DFT results

When the 6-cation-layer unsupported (101) slab of polar Pmn2_1 HfO₂ (Miller indices on a 3.4 × 5.1 × 3.8 Å lattice, 2 H₂O per 26 Å² cell on each face, face names set by the polarization of the unrelaxed cut) is calculated with r2SCAN+rVV10 (remark: not checked against measurements; the film left that phase as it relaxed, and what it became depends on the search), the change from the bulk in the spacing between cation layers 1 and 2 (counted from the polarization's positive face) is -8.1 %, the change from the bulk in the spacing between cation layers 2 and 3 (counted from the polarization's positive face) is 6.4 %, the change from the bulk in the spacing between cation layers 3 and 4 (counted from the polarization's positive face) is -7.7 %, the change from the bulk in the spacing between cation layers 4 and 5 (counted from the polarization's positive face) is 6.4 % and the change from the bulk in the spacing between cation layers 5 and 6 (counted from the polarization's positive face) is -8.8 %.
We ran r2SCAN+rVV10 on a freestanding (001)-oriented rutile SnO₂ (P42/mnm) film 10 cation layers thick (HF adsorbed on both faces, 1 per 23 Å² on each) (remark: not checked against measurements; sensitive to the arrangement of H) and found that its change from the bulk in the spacing between cation layers 1 and 2 (counted from the face with the higher vacuum level) is -6.8 %, its change from the bulk in the spacing between cation layers 2 and 3 (counted from the face with the higher vacuum level) is 3.7 %, its change from the bulk in the spacing between cation layers 3 and 4 (counted from the face with the higher vacuum level) is -2.2 %, its change from the bulk in the spacing between cation layers 4 and 5 (counted from the face with the higher vacuum level) is 1.5 %, its change from the bulk in the spacing between cation layers 5 and 6 (counted from the face with the higher vacuum level) is -1.3 % and its change from the bulk in the spacing between cation layers 6 and 7 (counted from the face with the higher vacuum level) is 1.5 %.
When an isolated Al₂O₃(001) slab of 6 cation layers built from the θ phase (C2/m) (per face, 3 O removed and 2 N added, repeated 1 times, per 34 Å² cell, 2×1 periodicity, orientation indexed to a = 11.8 Å, b = 2.9 Å, c = 5.6 Å) is calculated with r2SCAN+rVV10 (remark: not checked against measurements), the change from the bulk in the spacing between cation layers 1 and 2 (counted from the surface, mean of both faces) is -5.7 %, the change from the bulk in the spacing between cation layers 2 and 3 (counted from the surface, mean of both faces) is 0.3 % and the change from the bulk in the spacing between cation layers 3 and 4 (counted from the surface, mean of both faces) is 0.5 %.
We ran r2SCAN+rVV10 on an unsupported (101̄0) slab of corundum-type α-Ga₂O₃ (space group R3̄c) containing 10 cation layers (indexing cell 5.0 Å × 5.0 Å × 13.4 Å, H₂O uptake of 3 per 67 Å² per side) (remark: not checked against measurements) and found that its change from the bulk in the spacing between cation layers 1 and 2 (counted from the surface, mean of both faces) is 2.7 %, its change from the bulk in the spacing between cation layers 2 and 3 (counted from the surface, mean of both faces) is 1.2 %, its change from the bulk in the spacing between cation layers 3 and 4 (counted from the surface, mean of both faces) is -0.5 %, its change from the bulk in the spacing between cation layers 4 and 5 (counted from the surface, mean of both faces) is 0.1 % and its change from the bulk in the spacing between cation layers 5 and 6 (counted from the surface, mean of both faces) is -0.2 %.
We ran r2SCAN+rVV10 on the 10-cation-layer free-standing (0001) slab of hexagonal wurtzite ZnO (P63mc) (2×2 slab, F⁻ on the positive side and H⁺ on the negative side, each at a coverage of 2 per 36 Å²) (remark: not checked against measurements) and found that its change from the bulk in the spacing between cation layers 1 and 2 (counted from the polarization's positive face) is 0.1 %, its change from the bulk in the spacing between cation layers 2 and 3 (counted from the polarization's positive face) is 0.2 %, its change from the bulk in the spacing between cation layers 3 and 4 (counted from the polarization's positive face) is 0.3 %, its change from the bulk in the spacing between cation layers 4 and 5 (counted from the polarization's positive face) is 0.3 %, its change from the bulk in the spacing between cation layers 5 and 6 (counted from the polarization's positive face) is 0.3 % and its change from the bulk in the spacing between cation layers 6 and 7 (counted from the polarization's positive face) is 0.2 %.